Simulation summary

Hf3Zr5Al4 (Cm)
functional: AM05
remark: doubtful: it includes the strain energy of another functional's geometry
energy of mixing ΔE_mix (reference states: Zr2Al and Hf2Al, both in space group P-62m): 4.074 meV atom⁻¹

Hf7ZrAl4 (Cm)
functional: AM05
remark: doubtful: it includes the strain energy of another functional's geometry
energy of mixing ΔE_mix (reference states: Zr2Al and Hf2Al, both in space group P-62m): 2.821 meV atom⁻¹